Calculated properties

When the initial uptake of bis(tert-butylimido)bis(dimethylamido)molybdenum after the inhibitor bis(dimethylamino)dimethylsilane (100 Pa; a full layer wherever it stays) on bare TiN(100) against amorphous SiO₂ terminated by 4.1 OH per nm² (p_precursor = 10 Pa) is calculated with transition-state theory on optB88-vdW//r2SCAN+rVV10 (no better than guessing on published processes) (remark: r2SCAN+rVV10 missed its lab check on sticking probabilities; first steps on ideal surfaces, not a film's selectivity; one patch of a glass that a learned potential made; the slab has a lower form; this approach missed its lab check on selectivity; uptake on SiO2 is rough; uptake on TiN(100) may be too low), the orders of magnitude in uptake-rate ratio, TiN(100) over SiO₂, at 350 °C is 11.2.